Calculated properties

Within PET-MAD-S 1.6 (machine-learned potential), ZnCaOS [P6₃mc, hexagonal] is found to have a volume of 17.2 Å³ per atom.